Computed values

With SOGGA, we obtain for HfNbNiGe2 (space group C2/m) a density of states within about 0.4 eV of the Fermi level of 0.507 states/eV per atom.
Calculations on a neutral molybdenum-on-tellurium antisite defect (Mo(Te)) (3-fold site) in Sn3MoS4Te4 (space group Cm, monoclinic) (24-atom supercell, elemental reference states) with GGA-PBEsol yield a formation energy of 2.0 eV.
Calculations on a (11-20) surface slab of NiCo2Si3 (parent-cubic {110} orientation, thickness of about 8 Å, with replacement of the outermost cobalt by manganese) with GGA-PBEsol yield a density of states within about 0.2 eV of the Fermi level of 0.642 states/eV per atom.
With HISS, we obtain for the (110) surface plane of Zr2Hf3CN4 (space group I4mm, tetragonal) (9.1 Å thick layer) (remark: doubtful: it includes the strain energy of another functional's geometry) a surface energy of 1.6 J/m².
Calculations on the (110) surface plane of HgAg2GeS2Te2 (space group Fmm2, orthorhombic) (9.0 Å thick layer) with GGA-PBEsol (remark: doubtful: the cells may differ in a second way, such as a distortion that only some of them made, so their differences needn't come from the stated change) yield an electron affinity of 4.2 eV.
Calculations on the (001) surface plane of BeLiN (space group P21/c, monoclinic) (7.1 Å thick layer) with GGA-PBEsol yield an ionization potential of 5.0 eV.
With PBEsol+DMFT, we obtain for the (111) surface plane of Ga2Ti6C (space group Fm-3m, cubic) (14.0 Å thick layer) a largest lasting moment of a d shell in the paramagnet of 0.358 μB, a largest instantaneous moment of a d shell of 1.640 μB and a mass enhancement of the quasiparticles of 1.262.
Calculations on the (100) surface of ZrIrP (space group Pnma) (13.0 Å film) with optB88-vdW yield a density of states within about 0.2 eV of the Fermi level of 0.401 states/eV per atom.
With HSE, we obtain for the (100) surface of Y2HfGa2 (space group P4/mbm) (18.2 Å film) a work function of 3.2 eV.
With r²SCAN, we obtain for a niobium substitutional on hafnium (Nb(Hf)) in AlHf4P (space group I422, tetragonal) (substituted fraction x = 1/16) a density of states within about 0.4 eV of the Fermi level of 0.409 states/eV per atom.
With TASK, we obtain for a neutral P vacancy in In3Ga2P2Sb3 (space group C2) (30-atom cell) a computed widest gap near the Fermi level of 0.205 eV and a computed gap between filled and empty levels of 0.000 eV.
With r²SCAN, we obtain for an iron substitutional on nickel (Fe(Ni)) (next to 8 Al and 6 Ni) in Al4Ni3Ru (space group P4/mmm, tetragonal) (substituted fraction x = 1/12) a density of states within about 0.4 eV of the Fermi level of 0.402 states/eV per atom, a spin polarisation near the Fermi level of 3.49 %, a net spin moment of the cell of 0.789 μB and a largest spin moment on one atom of 1.359 μB.
With optB88-vdW, we obtain for Zn4CuPd3Sr2 (space group P-4m2, tetragonal) (remark: doubtful: it includes the strain energy of another functional's geometry) a formation energy of -0.5 eV per atom.
Calculations on Bi substituting for Cd (site 2 of 2) in Cd3HgTe4 (space group I-42m) (1 in 15) with PET-OMat-S+D3(BJ) (machine-learned potential) yield a substitution energy of 1.3 eV.
Calculations on an atomically thin sheet of HfSeTe (space group P-3m1, trigonal) (3 ML) with r²SCAN+D3(BJ) yield a cleavage energy of 0.3 J/m².
Calculations on the (100) surface plane of Pd3Ti (space group I4/mmm, tetragonal) (9.7 Å thick layer) with r²SCAN yield a density of states within about 0.2 eV of the Fermi level of 0.589 states/eV per atom.
Calculations on a neutral In-on-Ga antisite (site 3 of 3) in InGa3AlN5 (space group R3m) (40-atom cell, from the pure elements) with MACE-MPA-0 (machine-learned potential) yield a formation energy of 1.5 eV.
With HSE, we obtain for the (100) surface plane of Ga2Pd2Ba3 (space group Immm, orthorhombic) (6.5 Å thick layer) a density of states within about 0.2 eV of the Fermi level of 0.613 states/eV per atom.
With OFR2, we obtain for GaZn2Y3 (space group C2/m, monoclinic) a density of states within about 0.4 eV of the Fermi level of 0.726 states/eV per atom.
With BEEF-vdW, we obtain for Sc3FeC3 (space group Cmcm) a density of states within about 0.4 eV of the Fermi level of 0.584 states/eV per atom, a spin polarisation near the Fermi level of -2.34 % and a largest spin moment on one atom of 0.554 μB.
Calculations on a phosphorus substitutional on selenium (P(Se)) in Cd6S5Se (space group P2/m, monoclinic) (substituted fraction x = 1/4) with r²SCAN yield a lattice constant a of 6.730 Å, a lattice constant b of 3.862 Å, a lattice constant c of 9.525 Å, a mean distance from the doped site to its 6 nearest neighbours of 2.699 Å and a change in volume per atom of -0.472 %.
With N12, we obtain for Pt substituting for Cu (6-fold site) in CuFeSe2 (space group P-42m) (1 in 8) (remark: doubtful) a net spin moment of the cell of 0.000 μB and a largest spin moment on one atom of 2.824 μB.
Calculations on a neutral Cd interstitial in CdZn3S2Te2 (space group Pm) (32-atom cell, from the pure elements) with HSE yield a formation energy of 2.6 eV.
Calculations on the (11-20) surface plane of V2NbC2 (space group R-3m, rhombohedral) (6.0 Å thick layer) with HSE03 yield a work function of 3.6 eV.
Calculations on a zinc substitutional on palladium (Zn(Pd)) in Pd2MgCaSi2 (space group P-3m1, trigonal) (substituted fraction x = 1/18) with GGA-PBEsol yield a substitution energy of 1.2 eV.
Calculations on the (110) surface plane of CuAgScY (space group P4mm, tetragonal) (4.8 Å thick layer) with vdW-DF-cx yield a density of states within about 0.2 eV of the Fermi level of 1.122 states/eV per atom.
With LDA, we obtain for the (101) surface plane of CuAg9 (space group P4/mmm, tetragonal) (11.3 Å thick layer) (remark: doubtful) a work function of 4.7 eV.
With r²SCAN, we obtain for a magnesium substitutional on tungsten (Mg(W)) in inverse trirutile V2WO6 (substituted fraction x = 1/4) a density of states within about 0.4 eV of the Fermi level of 0.331 states/eV per atom, a spin polarisation near the Fermi level of 99.00 %, a net spin moment of the cell of 12 μB and a largest spin moment on one atom of 1.482 μB.
With TM, we obtain for the (110) surface plane of PdCoLaP2 (space group P4/nmm, tetragonal) (6.2 Å thick layer) a density of states within about 0.2 eV of the Fermi level of 0.704 states/eV per atom.
Calculations on Cd6Se4TeS (space group C222, orthorhombic) with M06-SX (remark: doubtful: it includes the strain energy of another functional's geometry) yield an energy of mixing from Cd3Se2Te and Cd3Se2S in the I-4m2 structure of 1.396 meV/atom.
Calculations on Au3Sc (space group Pmmn, orthorhombic) with r²SCAN yield a formation energy of -0.7 eV per atom.
Calculations on the (100) surface plane of Pt2CoW (space group I4/mmm, tetragonal) (7.5 Å thick layer) with HSE yield a computed band gap of 0.0 eV.